[rev-vdW-DF2] bare (111)-oriented aluminum surface, ordered monolayer of the carboxylic acid C3H6O2 (R-COOH → RCOO* + ½ H2, R = ethyl), packing density 4.84 molecules/nm², 1 per supercell (remark: not checked against measurements): work function of the uncoated surface = 4.29 eV
[BEEF-vdW on rev-vdW-DF2 geometries] bare Ir(111), ordered monolayer of the phosphonic acid C7H9O3P (R-PO(OH)2 → RPO3H* + ½ H2, R = benzyl), 3.93 molecules per nm², 2 per cell (remark: not checked against measurements): work function of the uncoated surface = 5.71 eV
[optB88-vdW on rev-vdW-DF2 geometries] pristine RuO2(110), ordered monolayer of the carboxylic acid C13H26O2 (R-COOH → RCOO* + H*, R = dodecyl, H* on a surface anion), packing density 3.4 molecules/nm², 2 per supercell (remark: not checked against measurements; r2SCAN+rVV10's magnetism here may be an artefact; noisy by about 0.05 eV): work function of the uncoated surface = 5.76 eV
[optB88-vdW on rev-vdW-DF2 geometries] pristine RuAl(110), ordered monolayer of the alcohol C8H18O (R-OH → RO* + ½ H2, R = octyl), packing density 3.19 molecules/nm², 2 per supercell (remark: not checked against measurements; r2SCAN+rVV10's magnetism here may be an artefact; noisy by about 0.05 eV): work function of the uncoated surface = 4.92 eV
[rev-vdW-DF2] bare (0001)-oriented rhenium surface, ordered monolayer of the amine C6H7N (R-NH2 → RNH2*, R = phenyl), packing density 4.36 molecules/nm², 2 per supercell (remark: not checked against measurements): work function of the uncoated surface = 5.28 eV
[rev-vdW-DF2] bare (0001)-oriented titanium surface, ordered monolayer of the amine C8H19N (R-NH2 → RNH2*, R = octyl), packing density 4.49 molecules/nm², 1 per supercell (remark: not checked against measurements; r2SCAN+rVV10's magnetism here may be an artefact): work function of the uncoated surface = 4.59 eV
[optB88-vdW on rev-vdW-DF2 geometries] bare (111)-oriented silver surface, ordered monolayer of the carboxylic acid C8H8O2 (R-COOH → RCOO* + ½ H2, R = benzyl), packing density 4.63 molecules/nm², 2 per supercell (remark: not checked against measurements; noisy by about 0.05 eV): work function of the uncoated surface = 4.79 eV
[r²SCAN+rVV10 on rev-vdW-DF2 geometries] bare Au(111), ordered monolayer of the thiol C11H24OS (R-SH → RS* + ½ H2, R = 11-hydroxyundecyl), 4.58 molecules per nm², 1 per cell (remark: not checked against measurements; without the herringbone reconstruction): work function of the uncoated surface = 5.25 eV
[optB88-vdW on rev-vdW-DF2 geometries] bare (0001)-oriented cobalt surface, ordered monolayer of the sulfonic acid C10H5F17O3S (R-SO3H → RSO3* + ½ H2, R = 1H,1H,2H,2H-perfluorodecyl), packing density 3.81 molecules/nm², 2 per supercell (remark: not checked against measurements; noisy by about 0.05 eV): work function of the uncoated surface = 5.24 eV